Task: estimate the DFT-HSE06 result for interstitial C near the interface of SiO2 with the polar 4H-SiC faces, (0001) and (000-1) (4H-SiC(0001) Si-face/SiO2 interface 1, site 4.2 Å on the 4H-SiC side, 1 C and 2 Si bonds at charge +2 vs. 1 C and 3 Si bonds at charge -2) (remark: one site in one model; a lower state of another sort isn't counted; this method missed its lab check).
Answer: U_eff (q = +1) 0.78 eV

Task: estimate the HISS result for H_i near the Al2O3/4H-SiC(0001) interface (3.7 Å into the amorphous Al2O3 from interface 1, the Si face, (0001), of 4H-SiC against Al2O3, bonded to 1 O at charge +1, bonded to 2 Al at charge -1) (remark: one site in one model; its depth differs with its charge; the same calculation in HSE06 missed its lab check).
Answer: U_eff (q = 0) -3.69 eV